DFT results

| crystal | system | functional | remark | result |
|---|---|---|---|---|
| hydroxylated (010) surface of β-Ga$_{2}$O$_{3}$ with terminal and bridging OH densities of 5.8 and 5.8 nm⁻², respectively | reaction O-H* + Sn(iPr)(NMe2)3 → O-Sn(iPr)(NMe2)2* + HNMe2 (first ligand exchange), A = 1.37 nm² per surface cell | transition-state theory on r2SCAN+rVV10 | this method missed its lab check on barriers; a lower path may exist | common logarithm of the rate constant in s⁻¹ for the adsorbed reactant to cross the barrier at 100 °C 11.7; common logarithm of the rate constant in s⁻¹ for the adsorbed reactant to cross the barrier at 200 °C 12.0; common logarithm of the rate constant in s⁻¹ for the adsorbed reactant to cross the barrier at 300 °C 12.1 |
| hydrogen-passivated germanium (110) surface outside the reaction site | reaction SiCl3* + H* → SiCl2* + HCl(g) (elimination from an adsorbed fragment; the group's Cl leaves with the other site's H) at two bonded surface atoms (Ge-SiCl3 and Ge-H), A = 1.36 nm² per surface cell | transition-state theory on rev-vdW-DF2//r2SCAN+rVV10 | not checked against measurements; a state with two lone dangling bonds may have a lower, spin-polarized form | log10[k(300 °C)/s⁻¹] -4.5; log10[k(400 °C)/s⁻¹] -1.9; log10[k(500 °C)/s⁻¹] 0.1 |
| hydroxylated α-Al2O3(0001), with 15.3 bridging OH per nm² | reaction O-H* + (O)2AlMe* → (O)3Al* + CH4 (later ligand exchange; following O-H* + AlMe3 → O-AlMe2* + CH4 and then O-H* + O-AlMe2* → (O)2AlMe* + CH4; the grafted Al is bonded to two O and one OH of the surface), 1.37 nm² cell | transition-state theory on RPBE//r2SCAN+rVV10 | r2SCAN+rVV10 missed its lab check on barriers | log10[k(100 °C)/s⁻¹] -0.9; log10[k(200 °C)/s⁻¹] 2.0; log10[k(300 °C)/s⁻¹] 4.0; log10[k(400 °C)/s⁻¹] 5.3 |
| α-cristobalite SiO2(101) with 4.9 single silanols per nm² | reaction Y-O-H* + SiH(NMe2)3 → Y-O-SiH(NMe2)2* + HNMe2 (next cycle's ligand exchange; following O-H* + YCp3 → O-Y(C5H5)2* + CpH and then O-Y(C5H5)2* + H2O → O-Y(C5H5)(OH)* + CpH and then O-Y(C5H5)(OH)* + H2O → O-Y(OH)2* + CpH; the grafted Y is bonded to three O and one OH of the surface), 1.63 nm² cell | transition-state theory on HSE06-D3(BJ)//r2SCAN+rVV10 with a ωB97M-V cluster correction | r2SCAN+rVV10 missed its lab check on barriers; a barrierless path may exist; a higher saddle may lie on the way; a surface group had already gained or lost an atom, unlike in the equation; the reference surface relaxed to a lower form; the starting fragment isn't quite the equation's | lg(k/s⁻¹) for passage over the barrier from the adsorbed state at 100 °C -3.9; lg(k/s⁻¹) for passage over the barrier from the adsorbed state at 200 °C -0.7; lg(k/s⁻¹) for passage over the barrier from the adsorbed state at 300 °C 1.4; lg(k/s⁻¹) for passage over the barrier from the adsorbed state at 400 °C 2.8 |
| β-Si$_{3}$N$_{4}$(0001) (NH$_{2}$: 6.0/nm², NH: 6.0/nm²) | reaction N-H* + LaCp3 → N-La(C5H5)2* + CpH (first ligand exchange), in-plane supercell area of 1.50 nm² | transition-state theory on HSE06-D3(BJ)//r2SCAN+rVV10 with a ωB97M-V cluster correction | r2SCAN+rVV10 missed its lab check on barriers; the products lie above the transition state | lg(k/s⁻¹) for passage over the barrier from the adsorbed state at 100 °C -8.1; lg(k/s⁻¹) for passage over the barrier from the adsorbed state at 200 °C -3.4; lg(k/s⁻¹) for passage over the barrier from the adsorbed state at 300 °C -0.4; lg(k/s⁻¹) for passage over the barrier from the adsorbed state at 400 °C 1.7 |
| Si(111) with one H on each top Si atom | etch step (*Si)SiBr3 + Br(g) → *Si• + SiBr4(g) (Br• breaking the last Si-Si back bond; once the site has reacted with 2 HBr), surface area of 1.15 nm² per cell | transition-state theory on rev-vdW-DF2//r2SCAN+rVV10 | r2SCAN+rVV10 missed its lab check on barriers; semilocal DFT tends to lower or remove radicals' barriers; the path was followed in a higher electronic state | lg(k/s⁻¹) at 25 °C, reactant already adsorbed 4.7; lg(k/s⁻¹) at 250 °C, reactant already adsorbed 8.1; lg(k/s⁻¹) at 600 °C, reactant already adsorbed 9.9 |
| LiF(100) | ligand transfer F* + Sn(CH3)4 → CH3* + SnF(CH3)3, which hands CH3 to a top Li atom (originally bonded to 5 F), 1.18 nm² cell | transition-state theory on HSE06-D3(BJ)//r2SCAN+rVV10 | r2SCAN+rVV10 missed its lab check on barriers; a lower path may exist; the products lie above the transition state | lg(k/s⁻¹) at 150 °C, reactant already adsorbed -21.5; lg(k/s⁻¹) at 250 °C, reactant already adsorbed -15.0; lg(k/s⁻¹) at 350 °C, reactant already adsorbed -10.6 |
| Si$_{0.5}$Ge$_{0.5}$(100)-(2×1):Cl (one Cl per dimer atom) | etch step (*Si)SiCl3 + *Ge-Cl → *Si-*Ge + SiCl4(g), where the two that stay were already bonded before the step (SiCl4 leaving, with a neighbour's Cl; once the site has reacted with 2 HCl), starting coordination of the Si site: 3 Cl at 2.04, 2.04, 2.04 Å + 1 Si at 2.38 Å, scissile bond 2.38 Å, A$_{cell}$ = 1.22 nm² | transition-state theory on RPBE//r2SCAN+rVV10 | r2SCAN+rVV10 missed its lab check on barriers; includes the strain of a crowded layer; one random arrangement of the alloy | barrier-crossing rate constant at 25 °C, expressed as log10(k/s⁻¹) 0.8; barrier-crossing rate constant at 250 °C, expressed as log10(k/s⁻¹) 6.1; barrier-crossing rate constant at 600 °C, expressed as log10(k/s⁻¹) 9.0 |
| pristine MgO(100) surface | reaction Si2Cl6 → SiCl3* + SiCl3* (dissociative adsorption; SiCl3 = trichlorosilyl), A = 1.41 nm² per surface cell | transition-state theory on ωB97M-V//r2SCAN+rVV10 | r2SCAN+rVV10 missed its lab check on barriers | decadic logarithm of the kinetic constant in 1/s from the starting configuration of the reaction path at 100 °C 2.5; decadic logarithm of the kinetic constant in 1/s from the starting configuration of the reaction path at 200 °C 4.6; decadic logarithm of the kinetic constant in 1/s from the starting configuration of the reaction path at 300 °C 5.9; decadic logarithm of the kinetic constant in 1/s from the starting configuration of the reaction path at 400 °C 6.8 |
| clean GaN(0001)-2×2 with Ga adatoms | reaction B(C2H5)3(g) → B(C2H5)2* + C2H5* (dissociative adsorption; B(C2H5)2 goes to the Ga adatom and C2H5 to the Ga rest atom) at an adatom and the nearest rest atom (bare Ga and bare Ga), 1.05 nm² cell | transition-state theory on r2SCAN+rVV10 | this method missed its lab check on barriers | common logarithm of the rate constant in s⁻¹ for the adsorbed reactant to cross the barrier at 700 °C 9.7; common logarithm of the rate constant in s⁻¹ for the adsorbed reactant to cross the barrier at 900 °C 10.3; common logarithm of the rate constant in s⁻¹ for the adsorbed reactant to cross the barrier at 1100 °C 10.8 |
| rutile SnO$_{2}$(110), hydroxylated with 4.7 terminal OH/nm² and 4.7 bridging OH/nm² | reaction O-H* + Sn(hmds)2 → O-Sn(hmds)* + SiMe3(NHSiMe3) (first ligand exchange; hmds = bis(trimethylsilyl)amido), A = 1.29 nm² per surface cell | transition-state theory on r2SCAN+rVV10 | this method missed its lab check on barriers; crowded by its periodic images; other bonds change too; sensitive to the slab's thickness | common logarithm of the rate constant in s⁻¹ for the adsorbed reactant to cross the barrier at 100 °C 8.9; common logarithm of the rate constant in s⁻¹ for the adsorbed reactant to cross the barrier at 200 °C 9.7; common logarithm of the rate constant in s⁻¹ for the adsorbed reactant to cross the barrier at 300 °C 10.1; common logarithm of the rate constant in s⁻¹ for the adsorbed reactant to cross the barrier at 400 °C 10.5 |
| hydroxylated monoclinic HfO$_{2}$(001), with 7.6 bridging OH per nm² | reaction O-AlMe2* + H2O → O-AlMe(OH)* + CH4 (co-reactant's ligand exchange; following O-H* + AlMe3 → O-AlMe2* + CH4; the grafted Al is bonded to two O and one OH of the surface), in-plane supercell area of 1.06 nm² | transition-state theory on r2SCAN+rVV10 | this method missed its lab check on barriers; the barrier may be largely the molecule's release from another site | lg(k/s⁻¹) for passage over the barrier from the adsorbed state at 400 °C 5.3 |
| otherwise clean GaP(110) | reaction AsH2* + H* → AsH* + H2(g) (elimination from an adsorbed fragment; the group's H leaves with the other site's H) at two bonded surface atoms (Ga-AsH2 and P-H), 1.25 nm² cell | transition-state theory on RPBE//r2SCAN+rVV10 | not checked against measurements; a lower path may exist | lg(k/s⁻¹) for passage through the transition state at 400 °C -0.2; lg(k/s⁻¹) for passage through the transition state at 550 °C 2.1; lg(k/s⁻¹) for passage through the transition state at 700 °C 3.7 |
| GaAs(100) 2×2 reconstruction with one H per surface As dimer | etch step *Ga + *AsH + HF(g) + HF(g) → *Ga-F + *AsH-H + HF(g) (HF splitting its H-F bond over Ga and AsH, with a second HF as the proton's relay), surface area of 1.28 nm² per cell | transition-state theory on RPBE//r2SCAN+rVV10 | not checked against measurements | lg(k/s⁻¹) at 25 °C, reactant already adsorbed -5.5; lg(k/s⁻¹) at 250 °C, reactant already adsorbed 2.1 |
| clean InN(10-10) | reaction AlCl3(g) → AlCl2* + Cl* (dissociative adsorption; AlCl2 goes to the N atom and Cl to the In atom) at two top atoms that face each other across a trough (bare In and bare N), 1.61 nm² cell | transition-state theory on HSE06-D3(BJ)//r2SCAN+rVV10 | r2SCAN+rVV10 missed its lab check on barriers | common logarithm of the rate constant in s⁻¹ for the adsorbed reactant to cross the barrier at 400 °C 8.8; common logarithm of the rate constant in s⁻¹ for the adsorbed reactant to cross the barrier at 550 °C 9.5; common logarithm of the rate constant in s⁻¹ for the adsorbed reactant to cross the barrier at 700 °C 9.9 |
| bare Nb(110) | reaction NH3 → NH2* + H* (dissociative adsorption), 1.23 nm² cell | transition-state theory on RPBE//r2SCAN+rVV10 | r2SCAN+rVV10 missed its lab check on barriers | common logarithm of the rate constant in s⁻¹ for the adsorbed reactant to cross the barrier at 100 °C 3.5; common logarithm of the rate constant in s⁻¹ for the adsorbed reactant to cross the barrier at 200 °C 5.4; common logarithm of the rate constant in s⁻¹ for the adsorbed reactant to cross the barrier at 300 °C 6.6; common logarithm of the rate constant in s⁻¹ for the adsorbed reactant to cross the barrier at 400 °C 7.4 |
| hydroxylated hexagonal La2O3(0001), with 10.0 OH per nm² | reaction O-ZrCl3* + H2O → O-ZrCl2(OH)* + HCl (co-reactant's ligand exchange; following O-H* + ZrCl4 → O-ZrCl3* + HCl; the grafted Zr is bonded to one O and two OH of the surface), 1.20 nm² cell | transition-state theory on r2SCAN+rVV10 | this method missed its lab check on barriers; the barrier may be largely the molecule's release from another site; the products lie above the transition state | common logarithm of the rate constant in s⁻¹ for the adsorbed reactant to cross the barrier at 400 °C 6.5 |
| hydroxylated monoclinic ZrO$_{2}$($\bar{1}$11), with 4.5 bridging OH per nm² | reaction O-H* + O-Zr(NEt2)3* → (O)2Zr(NEt2)2* + HNEt2 (later ligand exchange; following O-H* + Zr(NEt2)4 → O-Zr(NEt2)3* + HNEt2; the grafted Zr is bonded to two O of the surface), in-plane supercell area of 1.33 nm² | transition-state theory on r2SCAN+rVV10 | this method missed its lab check on barriers; the products lie above the transition state | lg(k/s⁻¹) for passage through the transition state at 100 °C -0.4; lg(k/s⁻¹) for passage through the transition state at 200 °C 2.4; lg(k/s⁻¹) for passage through the transition state at 300 °C 4.2; lg(k/s⁻¹) for passage through the transition state at 400 °C 5.5 |
| Pd(111) with 3.8 Cl/nm² on the terrace | etch step *PdCl + *Cl → PdCl2(g) (the Pd is an adatom, and takes Cl from the terrace), surface area of 1.05 nm² per cell | transition-state theory on rev-vdW-DF2//r2SCAN+rVV10 | not checked against measurements; its electronic state is in doubt; the products lie above the transition state; the saddle may be that of another motion | lg(k/s⁻¹) for passage over the barrier at 25 °C 11.6; lg(k/s⁻¹) for passage over the barrier at 250 °C 11.9; lg(k/s⁻¹) for passage over the barrier at 600 °C 12.1 |
| bare Pt(111) surface | reaction ZnEt* → Zn* + Et* (further dissociation; following ZnEt2 → ZnEt* + Et*; the grafted Zn is bonded to three Pt of the surface), A = 1.07 nm² per surface cell | transition-state theory on r2SCAN+rVV10 | not checked against measurements; its electronic state is in doubt | log10[k(100 °C)/s⁻¹] 4.0; log10[k(200 °C)/s⁻¹] 5.7; log10[k(300 °C)/s⁻¹] 6.8; log10[k(400 °C)/s⁻¹] 7.6 |